Compound  Symmetry  System  Theory  Work function [eV]
Hf2Ta3VC6  C2/m  (100) surface, 9.4 Å film  hybrid DFT (HSE06)  3.49